pyrochlore Sn$_2$Ta$_2$O$_7$ was studied in LDA (remark: doubtful: it includes the strain energy of another functional's geometry), where its ΔE$_f$ equals -2.56 eV per atom.

Within GGA-PBEsol, Ge2 Si1 Sn1 [R3m] (remark: doubtful: it includes the strain energy of another functional's geometry) is found to have a ΔE$_f$ of 0.08 eV per atom.

wolframite-type scandium tantalate was studied in SevenNet-l3i5+D3(BJ) (machine-learned potential), where its ΔE$_f$ equals -3.24 eV per atom.

Cd1 Mg4 S5 [R3m] was studied in MACE-MPA-0 (machine-learned potential), where its ΔE$_f$ equals -1.26 eV per atom.

AlTaO4 [Pnc2] was studied in SevenNet-0 (machine-learned potential), where its ΔE$_f$ equals -2.92 eV per atom.

Within GGA-PBEsol, Cd1 Hg3 S3 Te1 [P3m1] is found to have a ΔE$_f$ of -0.24 eV per atom.

Within GGA-PBE, zinc-blende indium antimonide is found to have a ΔE$_f$ of -0.13 eV per atom. In the lab, it shows a formation enthalpy of -29.3 kJ/mol (zincblende, 298 K).

As1 Sb1 Sn2 Te5 [P3m1] was studied in GGA-PBE (remark: doubtful: it includes the strain energy of another functional's geometry), where its ΔE$_f$ equals -0.15 eV per atom.

Si3 Ta1 V4 [I4/mcm] was studied in rev-vdW-DF2, where its ΔE$_f$ equals -0.44 eV per atom.

SrBiCuS3 [Cmcm] was studied in GGA-PBEsol (remark: doubtful: it includes the strain energy of another functional's geometry), where its ΔE$_f$ equals -0.94 eV per atom.

Within GGA-PBEsol, nickeline (nickel arsenide) [P6$_3$/mmc] is found to have a ΔE$_f$ of -0.34 eV per atom. As measured, NiAs (P63/mmc) has a formation enthalpy of -72 kJ/mol (hexagonal, 298 K).

Cl5 Cs3 Mg1 [I4/mcm] was studied in SevenNet-l3i5+D3(BJ) (machine-learned potential), where its ΔE$_f$ equals -2.11 eV per atom.

Within rev-vdW-DF2, Se1 Te7 Ti2 W2 [P3m1] is found to have a ΔE$_f$ of -0.35 eV per atom.

Co2GeSi [Pmn21] was studied in MS2 (remark: doubtful: it includes the strain energy of another functional's geometry), where its ΔE$_f$ equals -0.36 eV per atom.

Within RPBE, SnMoSe4 [P-3m1] (remark: doubtful: it includes the strain energy of another functional's geometry) is found to have a ΔE$_f$ of -0.16 eV per atom.

BaHfCCl [R3m] was studied in PW91 (remark: doubtful: it includes the strain energy of another functional's geometry), where its ΔE$_f$ equals -0.85 eV per atom.

Within GGA-PBE, Pt3PdGe4 [Pm] is found to have a ΔE$_f$ of -0.47 eV per atom.

C1 Mo1 Sn1 Ti1 [Pmm2] was studied in PET-OMAD-S (machine-learned potential), where its ΔE$_f$ equals 0.76 eV per atom.

Ge3SSe2 [P-3m1] was studied in GGA-PBE, where its ΔE$_f$ equals -0.22 eV per atom.

Within GGA-PBE, Nb2 O9 Pb3 Zr1 [Pm] is found to have a ΔE$_f$ of -2.16 eV per atom.

Within GGA-PBEsol, Al1 B1 F4 S1 [F-43m] is found to have a ΔE$_f$ of -1.75 eV per atom.

Pb1 Se2 Zn1 [R-3m] was studied in AM05, where its ΔE$_f$ equals -0.46 eV per atom.

Bi1 Sb1 Se1 Te2 [R3m] was studied in LDA (remark: doubtful: it includes the strain energy of another functional's geometry), where its ΔE$_f$ equals -0.22 eV per atom.

Ni1 Pt1 Si2 [Pmc2$_1$] was studied in GGA-PBEsol, where its ΔE$_f$ equals -0.65 eV per atom.